Relaxed structures from a DFT study of interstitial H in amorphous In-Sn-Zn oxide (In:Sn:Zn = 4:1:1)

They can include metastable forms and reference structures, such as a clean host or a free molecule. Learned potentials proposed many of the starting structures, and made any amorphous part.

A periodic cell (HIn40O90Sn10Zn10, charge +1), relaxed in r2SCAN:
151
Lattice="12.5152 0 0 0 12.5152 0 0 0 12.5152" pbc="T T T"
Zn 9.469 1.806 0.007
O 6.812 7.416 0.183
Sn 6.836 9.475 0.154
Zn 4.813 6.609 0.35
In 2.943 1.727 0.353
Sn 9.51 11.3 0.562
O 7.692 1.958 0.844
O 4.944 2.697 0.783
O 1.745 7.37 0.829
O 4.929 9.651 0.778
In 3.289 10.937 0.826
In 6.178 0.581 0.91
H 3.908 4.307 0.904
Zn 9.496 4.856 0.949
In 10.585 8.511 0.92
In 12.221 2.993 1.022
O 10.748 0.324 1.068
O 7.455 11.322 1.11
O 10.192 3.134 1.242
O 3.622 5.186 1.226
O 7.552 5.023 1.399
In 1.42 5.32 1.463
O 4.211 0.176 1.633
O 1.893 3.101 1.612
O 1.362 11.484 1.555
O 9.518 6.82 1.745
In 6.542 3.33 2.042
Sn 7.408 6.844 2.223
O 7.13 8.898 2.291
O 9.823 10.151 2.33
O 5.285 6.903 2.37
O 12.072 4.942 2.549
O 11.986 8.257 2.531
O 2.978 9.703 2.665
In 1.557 8.162 2.879
In 4.981 9.002 2.906
O 12.268 2.11 3.014
O 6.304 1.427 3.141
In 10.848 0.576 3.15
In 7.815 10.685 3.26
In 4.218 5.299 3.375
O 2.145 6.216 3.386
In 10.929 6.549 3.385
O 8.866 12.502 3.436
In 1.816 2.446 3.629
In 1.618 11.27 3.606
In 4.612 0.369 3.755
O 5.618 10.977 3.802
O 3.719 3.218 3.878
O 6.127 4.352 3.857
O 2.542 0.525 4.062
O 7.95 6.583 4.147
In 11.225 9.774 4.093
O 12.062 11.695 4.121
In 7.909 1.522 4.396
In 11.45 3.55 4.409
O 0.915 9.478 4.515
O 10.396 8.082 4.758
O 4.745 8.347 4.887
O 0.984 3.768 5.04
O 10.749 1.474 5.128
O 8.811 3.256 5.128
O 10.959 5.405 5.068
O 7.759 9.839 5.159
Zn 1.782 5.582 5.331
In 7.473 4.929 5.431
O 3.874 5.404 5.512
In 8.557 7.97 5.632
O 4.766 1.102 5.769
In 4.496 3.328 5.823
In 5.294 10.135 5.876
O 3.255 11.063 5.875
O 2.225 7.488 6.133
O 8.127 0.7 6.314
O 0.911 1.098 6.342
O 10.432 10.6 6.257
In 11.848 12.284 6.288
In 1.92 9.579 6.418
Sn 4.382 7.105 6.523
In 2.87 0.522 6.651
O 6.417 3.42 6.657
O 6.353 6.448 6.662
Sn 9.69 2.091 6.781
O 8.961 6.158 6.869
In 8.401 11.017 6.869
Zn 6.189 0.604 7
O 11.139 3.493 6.968
In 0.731 3.076 7.083
O 2.942 2.737 7.162
In 11.096 5.7 7.174
O 6.342 11.245 7.184
O 0.803 5.294 7.3
O 0.471 10.838 7.433
O 4.779 8.822 7.502
O 11.982 7.646 7.6
Zn 11.394 9.474 7.623
O 8.185 8.758 7.707
O 10.729 0.674 7.832
Sn 1.431 7.089 8.049
O 3.401 6.449 8.219
Sn 7.599 6.816 8.271
O 8.642 2.571 8.401
O 2.008 8.99 8.482
Sn 6.687 3.204 8.664
O 2.773 0.331 8.808
O 5.853 1.165 8.821
O 8.478 11.574 8.995
O 4.907 3.928 9.061
O 0.844 2.888 9.23
O 7.7 4.955 9.197
In 3.043 2.914 9.259
O 11.091 5.151 9.399
O 10.637 10.029 9.42
In 1.65 10.94 9.352
O 6.023 7.086 9.559
In 4.926 8.945 9.583
In 10.442 12.251 9.665
In 8.572 9.491 9.815
O 3.795 10.636 9.888
In 9.541 3.728 9.965
In 4.291 5.748 9.959
O 0.984 6.813 10.034
O 8.741 7.366 9.976
In 7.407 0.49 10.182
Sn 4.186 0.047 10.281
In 0.548 4.742 10.319
O 12.495 12.175 10.309
Zn 12.501 1.684 10.433
O 2.63 4.573 10.491
O 7.245 2.627 10.597
O 10.57 2.073 10.742
Zn 10.453 6.551 10.653
O 6.624 9.694 10.664
Zn 11.746 9.428 10.845
O 3.915 1.989 10.926
In 7.39 6.036 11.192
O 3.796 7.605 11.183
O 1.191 9.746 11.169
O 5.84 12.413 11.431
O 9.099 12.452 11.434
Zn 5.564 3.171 11.505
O 9.268 5.14 11.548
Sn 1.82 7.894 11.457
O 5.532 5.161 11.619
O 11.473 7.727 11.729
O 2.792 12.273 11.813
O 8.862 9.495 12.208
O 0.71 1.57 12.283
O 0.204 4.676 12.342
O 11.293 10.462 12.485
In 0.203 12.031 12.487

A periodic cell (HIn40O90Sn10Zn10, charge +1), relaxed in HSE06:
151
Lattice="12.5152 0 0 0 12.5152 0 0 0 12.5152" pbc="T T T"
Zn 9.463 1.79 0.004
O 6.836 7.417 0.199
Sn 6.848 9.466 0.174
In 2.951 1.734 0.361
Zn 4.836 6.599 0.372
Sn 9.507 11.294 0.557
O 4.946 2.707 0.735
O 1.743 7.37 0.801
O 4.949 9.662 0.801
In 6.189 0.577 0.892
O 7.682 1.954 0.867
H 3.921 4.302 0.93
Zn 9.46 4.85 0.928
In 10.566 8.507 0.93
In 3.308 10.935 0.881
In 12.234 3.003 1.029
O 10.728 0.312 1.082
O 7.457 11.32 1.109
O 10.214 3.147 1.181
O 3.633 5.178 1.253
O 7.546 5.019 1.442
In 1.439 5.325 1.459
O 1.347 11.413 1.547
O 4.244 0.179 1.635
O 1.907 3.082 1.614
O 9.519 6.816 1.774
In 6.514 3.326 2.032
Sn 7.414 6.842 2.239
O 7.136 8.895 2.3
O 9.826 10.151 2.327
O 5.294 6.914 2.384
O 12.115 4.944 2.547
O 11.991 8.252 2.52
O 2.994 9.691 2.681
In 1.557 8.172 2.847
In 4.998 9.002 2.929
O 12.268 2.115 3.016
In 10.849 0.576 3.152
O 6.295 1.441 3.162
In 7.827 10.685 3.259
In 4.223 5.316 3.391
O 2.154 6.242 3.375
In 10.96 6.54 3.374
O 8.868 12.508 3.429
In 1.825 2.437 3.622
In 1.591 11.273 3.594
In 4.623 0.354 3.761
O 6.112 4.359 3.836
O 5.622 10.97 3.823
O 3.699 3.244 3.895
O 2.546 0.509 4.005
In 11.222 9.769 4.082
O 12.046 11.692 4.127
O 7.916 6.594 4.166
In 7.921 1.525 4.379
In 11.494 3.544 4.434
O 0.914 9.485 4.492
O 10.41 8.073 4.737
O 4.751 8.36 4.911
O 10.751 1.491 5.113
O 8.769 3.254 5.146
O 1.015 3.744 5.053
O 10.979 5.396 5.051
O 7.824 9.842 5.142
Zn 1.796 5.584 5.324
In 7.437 4.933 5.421
O 3.882 5.421 5.517
In 8.581 7.971 5.622
O 4.731 1.098 5.767
In 4.464 3.325 5.823
In 5.255 10.143 5.898
O 3.235 11.059 5.904
O 2.229 7.493 6.141
O 8.146 0.709 6.292
O 10.437 10.605 6.263
In 11.846 12.284 6.299
O 0.925 1.084 6.367
In 1.893 9.572 6.4
Sn 4.385 7.116 6.536
In 2.873 0.506 6.688
O 6.358 3.479 6.668
O 6.346 6.455 6.67
Sn 9.696 2.102 6.761
In 8.407 11.026 6.848
O 11.169 3.486 6.928
O 8.969 6.174 6.863
Zn 6.205 0.618 6.965
In 0.747 3.068 7.099
O 6.355 11.256 7.134
O 2.957 2.727 7.208
In 11.101 5.69 7.161
O 0.808 5.291 7.297
O 0.461 10.827 7.425
O 4.779 8.825 7.525
O 11.986 7.629 7.593
Zn 11.381 9.464 7.63
O 8.179 8.757 7.697
O 10.711 0.675 7.819
Sn 1.432 7.082 8.042
O 3.404 6.44 8.213
O 8.668 2.66 8.347
Sn 7.601 6.823 8.254
O 1.991 8.982 8.451
Sn 6.71 3.216 8.647
O 2.78 0.238 8.817
O 5.946 1.232 8.759
O 8.47 11.58 8.984
O 0.856 2.892 9.247
O 4.952 3.895 9.21
O 7.684 4.979 9.186
In 3.052 2.949 9.283
In 1.624 10.899 9.336
O 11.09 5.133 9.402
O 10.616 10.032 9.425
O 6.025 7.099 9.547
In 4.941 8.95 9.599
In 10.43 12.257 9.661
In 8.556 9.501 9.794
In 9.527 3.724 9.974
In 4.302 5.768 9.96
O 0.985 6.82 10.027
O 8.725 7.384 9.956
O 3.768 10.589 9.968
In 7.395 0.498 10.158
In 0.547 4.753 10.317
O 12.481 12.165 10.313
Sn 4.112 12.511 10.35
Zn 12.493 1.68 10.445
O 2.63 4.611 10.466
O 7.295 2.629 10.581
Zn 10.426 6.547 10.637
O 10.55 2.052 10.705
O 6.633 9.686 10.686
O 3.86 1.946 10.915
Zn 11.714 9.418 10.862
O 1.165 9.714 11.133
In 7.378 6.071 11.163
O 3.795 7.61 11.172
Zn 5.566 3.193 11.445
Sn 1.836 7.894 11.436
O 5.82 12.445 11.397
O 9.082 12.438 11.43
O 9.231 5.147 11.529
O 5.541 5.197 11.626
O 11.418 7.722 11.738
O 2.776 12.261 11.883
O 8.859 9.497 12.228
O 0.694 1.553 12.303
O 0.259 4.654 12.339
O 11.288 10.467 12.494
In 0.2 12.023 12.493

A periodic cell (In40O90Sn10Zn10), relaxed in r2SCAN:
150
Lattice="12.5152 0 0 0 12.5152 0 0 0 12.5152" pbc="T T T"
Zn 9.501 1.824 0.024
O 6.814 7.407 0.204
Sn 6.832 9.466 0.163
In 3.002 1.806 0.388
Zn 4.862 6.397 0.484
Sn 9.503 11.315 0.56
O 5.064 2.544 0.761
O 1.708 7.446 0.795
O 4.935 9.668 0.794
In 3.297 10.958 0.843
In 6.189 0.593 0.918
O 7.764 1.93 0.916
Zn 9.494 4.873 0.948
In 10.584 8.533 0.916
In 12.256 3.052 1.05
O 10.738 0.341 1.072
O 7.457 11.329 1.109
O 10.224 3.171 1.239
O 3.617 5.215 1.306
O 7.56 5.025 1.427
In 1.54 5.342 1.43
O 1.341 11.441 1.543
O 1.894 3.073 1.649
O 4.214 0.161 1.68
O 9.538 6.829 1.752
In 6.553 3.323 2.051
Sn 7.438 6.856 2.246
O 7.154 8.914 2.29
O 9.825 10.169 2.327
O 12.127 4.943 2.54
O 5.364 6.904 2.461
O 11.986 8.294 2.519
O 2.994 9.723 2.684
In 1.56 8.189 2.851
In 4.993 8.996 2.914
O 12.264 2.114 3.029
In 10.839 0.593 3.151
O 6.311 1.418 3.164
In 4.19 5.249 3.323
In 7.809 10.704 3.262
O 2.085 6.269 3.427
In 10.993 6.553 3.366
O 8.873 12.504 3.471
In 1.608 11.277 3.591
In 1.812 2.432 3.657
In 4.612 0.38 3.778
O 5.627 10.978 3.826
O 3.729 3.153 3.899
O 6.124 4.317 3.879
O 2.534 0.508 4.098
In 11.226 9.791 4.083
O 12.058 11.713 4.116
O 7.983 6.584 4.165
In 7.911 1.537 4.408
In 11.46 3.563 4.407
O 0.913 9.498 4.514
O 10.434 8.082 4.752
O 4.739 8.374 4.902
O 0.988 3.775 5.049
O 10.753 1.484 5.138
O 8.821 3.269 5.138
O 10.971 5.419 5.06
O 7.792 9.843 5.157
Zn 1.77 5.611 5.313
In 7.469 4.936 5.427
O 3.875 5.408 5.476
In 8.598 7.981 5.629
O 4.773 1.106 5.792
In 4.511 3.344 5.822
In 5.292 10.147 5.896
O 3.274 11.076 5.931
O 2.232 7.509 6.138
O 8.134 0.713 6.325
O 10.442 10.613 6.255
In 11.85 12.303 6.283
O 0.913 1.117 6.357
In 1.919 9.594 6.412
Sn 4.382 7.105 6.506
In 2.874 0.542 6.664
O 6.429 3.425 6.666
O 6.354 6.443 6.66
Sn 9.694 2.108 6.788
O 8.975 6.177 6.872
In 8.412 11.028 6.866
Zn 6.2 0.615 7.014
O 11.142 3.512 6.974
In 0.736 3.098 7.089
O 2.948 2.76 7.162
In 11.104 5.717 7.171
O 6.357 11.255 7.19
O 0.801 5.315 7.293
O 0.474 10.86 7.431
O 4.802 8.812 7.512
O 11.99 7.666 7.593
Zn 11.401 9.492 7.624
O 8.197 8.775 7.701
O 10.733 0.687 7.833
Sn 1.443 7.106 8.047
O 3.404 6.435 8.195
Sn 7.601 6.836 8.26
O 8.645 2.579 8.41
O 2.015 9.011 8.477
Sn 6.691 3.225 8.674
O 2.766 0.376 8.824
O 5.861 1.193 8.828
O 8.478 11.593 8.993
O 4.914 3.965 9.053
O 0.843 2.92 9.234
O 7.717 4.972 9.189
In 3.047 2.955 9.254
In 1.652 10.972 9.339
O 11.089 5.165 9.4
O 10.635 10.053 9.413
O 6.043 7.102 9.559
In 4.908 8.966 9.589
In 10.445 12.276 9.67
In 8.567 9.516 9.815
O 3.794 10.683 9.878
In 9.534 3.744 9.975
In 4.298 5.789 9.964
O 0.963 6.851 10.025
O 8.749 7.391 9.963
In 7.412 0.512 10.188
Sn 4.178 0.086 10.303
In 0.55 4.777 10.323
O 12.499 12.21 10.304
Zn 12.507 1.721 10.449
O 2.63 4.621 10.462
O 7.257 2.648 10.609
Zn 10.453 6.57 10.643
O 10.564 2.085 10.74
O 6.62 9.697 10.671
Zn 11.744 9.456 10.842
O 3.913 2.037 10.924
O 3.778 7.678 11.06
O 1.181 9.791 11.142
In 7.396 6.081 11.176
Sn 1.836 7.943 11.425
O 5.843 12.429 11.429
O 9.101 12.457 11.427
Zn 5.56 3.197 11.517
O 9.265 5.167 11.549
O 5.563 5.162 11.596
O 11.449 7.758 11.717
O 2.812 12.326 11.85
O 8.859 9.504 12.207
O 0.701 1.603 12.29
O 0.251 4.71 12.347
O 11.29 10.493 12.475
In 0.209 12.067 12.484

A periodic cell (HIn40O90Sn10Zn10, charge -1), relaxed in r2SCAN:
151
Lattice="12.5152 0 0 0 12.5152 0 0 0 12.5152" pbc="T T T"
Zn 9.389 1.756 0.014
In 3.169 3.377 0.043
O 6.813 7.427 0.235
Sn 6.813 9.488 0.209
Zn 4.753 6.518 0.422
Sn 9.483 11.321 0.588
O 7.538 2.105 0.666
O 5.007 2.628 0.665
O 1.452 7.564 0.809
O 4.894 9.578 0.787
In 6.063 0.601 0.886
In 12.158 2.885 0.953
O 3.238 5.374 0.976
In 10.54 8.564 0.974
In 3.229 10.866 0.95
O 10.153 3.109 1.146
Zn 9.539 4.881 1.07
O 7.412 11.349 1.12
O 10.547 0.387 1.168
In 1.077 5.489 1.402
O 1.693 3.337 1.601
O 7.628 4.973 1.594
O 1.201 11.138 1.622
O 4.258 12.462 1.685
O 9.452 6.909 1.794
In 6.389 3.333 2.18
Sn 7.367 6.845 2.238
H 5.262 4.697 2.269
O 5.221 6.959 2.38
O 7.134 8.915 2.358
O 9.77 10.225 2.391
O 11.723 5.038 2.547
O 11.858 8.31 2.64
In 1.436 8.318 2.817
O 2.997 9.696 2.805
In 4.99 9.011 2.947
O 6.312 1.245 2.98
O 12.212 2.184 3.044
In 10.793 0.619 3.225
In 3.856 5.345 3.169
O 1.9 6.313 3.324
In 7.761 10.797 3.288
In 1.799 2.467 3.538
In 10.765 6.644 3.525
O 8.804 0.093 3.598
In 4.603 0.309 3.712
In 1.562 11.304 3.657
O 3.713 3.225 3.775
O 5.613 10.938 3.876
O 2.521 0.55 4.048
O 12.03 11.703 4.143
O 7.949 6.488 4.168
In 11.118 9.817 4.181
O 6.624 3.514 4.27
In 7.814 1.74 4.4
In 11.435 3.65 4.495
O 0.861 9.487 4.571
O 10.195 8.142 4.841
O 4.742 8.371 4.932
O 1.043 3.802 5.014
O 9.218 3.378 5.077
Zn 1.184 5.814 5.124
O 10.885 1.383 5.226
O 11.661 5.721 5.213
O 7.748 9.909 5.196
O 4.24 5.432 5.285
In 7.653 4.867 5.547
O 4.825 1.115 5.697
In 4.635 3.354 5.671
In 8.322 7.971 5.668
In 5.303 10.146 5.937
O 3.261 11.049 5.904
O 2.18 7.323 6.112
O 8.146 0.847 6.302
O 10.453 10.614 6.288
In 11.907 12.283 6.342
O 0.993 1.075 6.427
In 1.954 9.497 6.386
Sn 4.45 7.035 6.47
O 6.519 6.587 6.627
In 2.96 0.53 6.66
Sn 9.809 2.11 6.774
O 6.431 3.599 6.78
In 8.438 11.121 6.846
O 11.291 3.529 6.86
O 9.05 6.101 6.903
Zn 6.228 0.663 6.961
O 3.08 2.757 7.115
In 0.878 3.093 7.054
O 6.371 11.303 7.197
In 11.15 5.697 7.324
O 0.499 10.761 7.419
O 4.811 8.756 7.504
O 12.057 7.637 7.682
O 8.181 8.738 7.747
Zn 11.398 9.449 7.654
O 0.799 5.178 7.759
O 10.723 0.654 7.862
Sn 1.521 7.029 8.081
O 8.77 2.88 8.249
O 3.499 6.331 8.193
Sn 7.67 6.804 8.325
O 2.114 8.921 8.421
O 6.022 1.299 8.74
Sn 6.76 3.233 8.699
O 2.818 0.331 8.81
O 8.486 11.579 8.978
O 0.947 2.818 9.22
In 3.154 2.778 9.232
O 4.957 3.863 9.21
O 7.678 5.004 9.302
In 1.637 10.876 9.305
O 10.602 10.036 9.419
O 11.041 5.109 9.472
O 6.05 7.085 9.597
In 4.94 8.93 9.584
In 10.431 12.309 9.734
In 8.564 9.512 9.821
O 3.8 10.613 9.79
In 4.367 5.687 10.008
O 8.788 7.387 10.016
In 7.307 0.383 10.149
In 9.543 3.661 10.068
O 1.101 6.73 10.073
In 0.574 4.684 10.196
O 12.514 12.123 10.221
Zn 0.062 1.624 10.415
O 7.537 2.571 10.526
Sn 3.909 12.482 10.539
O 10.587 1.944 10.66
O 2.71 4.436 10.689
O 6.628 9.703 10.697
Zn 10.458 6.471 10.771
Zn 11.649 9.383 10.86
O 3.551 1.861 11.024
O 1.069 9.631 10.994
In 7.425 6.129 11.231
O 3.811 7.573 11.158
Sn 1.857 7.901 11.447
O 5.723 12.422 11.401
O 8.998 12.428 11.444
O 9.234 5.118 11.636
O 5.631 5.122 11.713
O 11.393 7.721 11.798
O 2.494 11.789 11.773
Zn 6.325 3.237 11.867
O 0.087 4.635 12.231
O 0.538 1.474 12.281
O 8.841 9.505 12.259
In 0.382 11.931 12.408
O 11.271 10.519 12.476

A periodic cell (HIn40O90Sn10Zn10, charge -1), relaxed in HSE06:
151
Lattice="12.5152 0 0 0 12.5152 0 0 0 12.5152" pbc="T T T"
Zn 9.385 1.758 0.029
In 3.176 3.377 0.044
Sn 6.829 9.476 0.228
O 6.845 7.421 0.255
Zn 4.771 6.487 0.446
Sn 9.476 11.323 0.586
O 7.525 2.113 0.672
O 5.007 2.63 0.651
O 1.472 7.552 0.78
O 4.918 9.572 0.802
In 6.07 0.606 0.886
In 12.172 2.894 0.963
Zn 9.488 4.886 1.04
O 3.243 5.355 0.993
In 10.513 8.564 0.984
In 3.265 10.858 0.969
O 10.18 3.151 1.087
O 7.413 11.346 1.123
O 10.448 0.407 1.213
In 1.106 5.483 1.395
O 1.706 3.304 1.597
O 7.613 4.973 1.64
O 1.222 11.1 1.596
O 4.295 12.442 1.697
O 9.46 6.898 1.832
In 6.363 3.331 2.193
H 5.243 4.699 2.246
Sn 7.374 6.846 2.264
O 5.234 6.958 2.397
O 7.137 8.912 2.368
O 9.771 10.226 2.391
O 11.802 5.049 2.553
O 11.874 8.324 2.613
In 1.448 8.327 2.779
O 3.015 9.682 2.799
O 6.298 1.256 2.991
In 5.002 9.003 2.968
O 12.194 2.192 3.055
In 10.771 0.624 3.244
In 3.866 5.35 3.193
O 1.921 6.336 3.317
In 7.765 10.797 3.29
In 1.799 2.465 3.537
In 10.839 6.642 3.502
O 8.787 0.096 3.632
In 1.531 11.316 3.617
In 4.609 0.289 3.722
O 3.695 3.247 3.807
O 5.62 10.924 3.903
O 2.517 0.536 3.997
O 12.014 11.704 4.13
O 7.897 6.514 4.2
In 11.115 9.819 4.163
O 6.638 3.518 4.269
In 7.808 1.752 4.404
In 11.45 3.637 4.521
O 0.871 9.505 4.537
O 10.237 8.126 4.813
O 1.048 3.781 5.028
O 4.737 8.376 4.956
O 9.221 3.376 5.088
Zn 1.196 5.803 5.109
O 10.886 1.382 5.238
O 11.662 5.699 5.209
O 7.824 9.91 5.178
O 4.224 5.439 5.304
In 7.644 4.871 5.549
O 4.79 1.113 5.702
In 4.612 3.358 5.691
In 8.378 7.98 5.661
O 3.256 11.045 5.947
In 5.269 10.143 5.962
O 2.167 7.328 6.116
O 8.149 0.868 6.299
O 10.458 10.619 6.283
In 11.904 12.287 6.345
O 0.997 1.07 6.439
In 1.93 9.495 6.36
Sn 4.456 7.036 6.486
In 2.953 0.521 6.688
O 6.495 6.551 6.65
Sn 9.807 2.115 6.776
O 6.415 3.593 6.775
In 8.45 11.155 6.813
O 11.299 3.521 6.864
O 9.049 6.109 6.895
Zn 6.224 0.671 6.951
O 3.077 2.748 7.149
In 0.882 3.088 7.07
O 6.391 11.309 7.141
In 11.153 5.69 7.322
O 0.491 10.761 7.404
O 4.827 8.747 7.527
O 12.052 7.626 7.678
O 8.17 8.717 7.728
Zn 11.396 9.452 7.662
O 0.798 5.178 7.764
O 10.703 0.645 7.852
Sn 1.515 7.03 8.071
O 8.773 2.912 8.233
O 3.492 6.339 8.193
Sn 7.656 6.802 8.306
O 2.093 8.924 8.388
O 6.058 1.31 8.729
Sn 6.765 3.243 8.691
O 2.818 0.281 8.817
O 8.473 11.581 8.962
O 0.95 2.827 9.237
O 4.966 3.86 9.223
In 3.155 2.799 9.253
O 7.664 5.015 9.282
In 1.641 10.862 9.28
O 10.583 10.034 9.426
O 11.041 5.109 9.476
O 6.047 7.087 9.594
In 4.945 8.928 9.603
In 10.426 12.304 9.727
In 8.544 9.518 9.78
O 3.801 10.598 9.817
In 4.37 5.69 10
O 8.767 7.402 9.993
In 7.317 0.398 10.147
In 9.54 3.665 10.061
O 1.109 6.734 10.064
In 0.581 4.695 10.196
O 0 12.11 10.205
Zn 0.042 1.621 10.424
O 7.544 2.584 10.513
Sn 3.898 12.47 10.548
O 10.566 1.94 10.624
O 2.728 4.442 10.694
O 6.642 9.682 10.716
Zn 10.431 6.486 10.753
Zn 11.632 9.4 10.885
O 3.507 1.843 11.019
O 1.067 9.622 10.969
O 3.802 7.578 11.137
In 7.408 6.164 11.202
Sn 1.863 7.906 11.427
O 8.999 12.412 11.431
O 5.719 12.458 11.384
O 9.196 5.132 11.608
O 5.64 5.14 11.704
O 11.348 7.735 11.806
O 2.523 11.774 11.802
Zn 6.343 3.252 11.872
O 0.144 4.613 12.227
O 0.468 1.434 12.299
O 8.845 9.508 12.29
In 0.419 11.901 12.379
O 11.27 10.553 12.487

A periodic cell (In40O90Sn10Zn10), relaxed in r2SCAN:
150
Lattice="12.5152 0 0 0 12.5152 0 0 0 12.5152" pbc="T T T"
In 3.181 3.382 0.028
O 6.798 7.375 0.246
Sn 6.826 9.442 0.202
Zn 4.806 6.497 0.39
O 7.538 2.069 0.649
Sn 9.502 11.283 0.576
O 5.018 2.715 0.737
O 1.52 7.518 0.783
O 4.904 9.488 0.794
In 6.116 0.547 0.886
In 12.154 2.887 0.947
In 3.265 10.826 0.948
In 10.537 8.516 0.954
Zn 9.477 4.827 1.051
O 3.364 5.335 1.069
O 7.426 11.296 1.12
O 10.556 0.358 1.154
O 10.137 3.079 1.159
In 1.092 5.482 1.404
O 1.706 3.35 1.566
O 7.509 4.923 1.587
O 1.222 11.059 1.615
O 4.311 12.427 1.664
O 9.457 6.817 1.766
In 6.377 3.274 2.189
Sn 7.405 6.803 2.258
O 5.291 6.773 2.443
O 7.133 8.854 2.367
O 9.774 10.181 2.38
O 11.761 4.994 2.551
O 11.861 8.273 2.602
In 1.433 8.353 2.762
O 3.043 9.672 2.807
In 5.011 8.933 2.945
O 6.331 1.222 2.999
O 12.258 2.161 3.021
In 10.803 0.619 3.206
In 3.824 5.406 3.202
O 1.879 6.345 3.312
In 7.791 10.762 3.286
In 1.87 2.492 3.484
In 10.791 6.603 3.513
O 8.815 0.08 3.583
O 3.832 3.312 3.634
In 1.575 11.325 3.648
In 4.636 0.23 3.707
O 5.644 10.881 3.858
O 2.562 0.576 3.984
O 12.042 11.702 4.122
O 6.589 3.592 4.208
O 8.029 6.464 4.17
In 11.144 9.806 4.157
In 7.828 1.74 4.397
In 11.489 3.613 4.483
O 0.877 9.495 4.54
O 10.255 8.119 4.825
O 4.762 8.329 4.923
O 1.117 3.791 4.984
O 9.195 3.351 5.072
Zn 1.189 5.82 5.12
O 10.906 1.392 5.202
O 11.68 5.681 5.205
O 7.777 9.878 5.191
O 4.215 5.414 5.296
In 7.672 4.861 5.55
In 4.652 3.345 5.634
O 4.835 1.119 5.657
In 8.395 7.959 5.669
In 5.331 10.115 5.92
O 3.278 11.053 5.861
O 2.192 7.323 6.1
O 8.163 0.833 6.287
O 10.471 10.602 6.269
In 11.924 12.275 6.322
O 1.019 1.058 6.41
In 1.968 9.495 6.363
Sn 4.46 7.018 6.478
O 6.518 6.536 6.622
In 2.987 0.522 6.661
O 6.474 3.516 6.725
Sn 9.824 2.096 6.762
O 11.318 3.508 6.833
In 8.457 11.123 6.825
Zn 6.237 0.663 6.937
O 9.069 6.093 6.894
In 0.911 3.081 7.037
O 3.106 2.742 7.085
O 6.384 11.302 7.161
In 11.167 5.674 7.317
O 0.518 10.756 7.403
O 4.83 8.747 7.493
Zn 11.415 9.441 7.638
O 0.813 5.164 7.741
O 12.064 7.623 7.666
O 8.188 8.717 7.736
O 10.737 0.636 7.845
Sn 1.523 7.025 8.064
O 8.785 2.86 8.238
O 3.499 6.33 8.186
Sn 7.676 6.789 8.309
O 2.128 8.917 8.405
O 6.028 1.281 8.724
Sn 6.768 3.214 8.671
O 2.854 0.358 8.821
O 8.498 11.558 8.961
O 4.956 3.865 9.124
In 3.18 2.745 9.222
O 0.978 2.801 9.216
O 7.682 4.983 9.274
In 1.646 10.865 9.294
O 10.619 10.019 9.411
O 11.051 5.08 9.467
O 6.058 7.074 9.581
In 4.946 8.92 9.575
In 10.449 12.286 9.72
In 8.576 9.493 9.8
O 3.805 10.609 9.786
In 4.379 5.668 9.978
O 8.796 7.367 10.007
In 7.322 0.366 10.128
In 9.546 3.636 10.058
O 1.112 6.716 10.054
In 0.59 4.67 10.185
O 0.022 12.11 10.218
Zn 0.076 1.611 10.416
O 7.537 2.553 10.507
Sn 3.931 12.473 10.549
O 10.594 1.922 10.66
O 2.73 4.429 10.699
O 6.641 9.673 10.696
Zn 10.462 6.444 10.762
Zn 11.664 9.359 10.852
O 3.653 1.874 11.037
O 1.087 9.624 10.992
O 3.832 7.549 11.144
In 7.422 6.116 11.198
Sn 1.878 7.891 11.417
O 5.75 12.399 11.4
O 9.008 12.39 11.434
O 9.218 5.09 11.628
O 5.64 5.086 11.668
O 11.409 7.69 11.784
O 2.525 11.794 11.796
Zn 6.341 3.214 11.862
O 0.112 4.629 12.226
O 0.54 1.457 12.288
O 8.852 9.455 12.263
In 0.402 11.907 12.411
Zn 9.409 1.716 12.514
O 11.287 10.489 12.469
